Calculated properties

Within r2SCAN meta-GGA, a Cu dopant on a Si site (Cu_Si) in zinc-blende GeSi is found to have a Cu–Ge nearest-neighbour bond length for charge 0 of 2.30 Å, a displacement of Cu from the lattice site in charge state 0 of 0.06 Å, a Cu–Ge nearest-neighbour bond length for charge -2 of 2.28 Å and a displacement of Cu from the lattice site in charge state -2 of 0.02 Å.
Interstitial Cu in diamond-cubic Ge (space group Fd-3m) was studied in DD-RSH-CAM, where its Cu–Ge nearest-neighbour bond length for charge +1 equals 2.45 Å.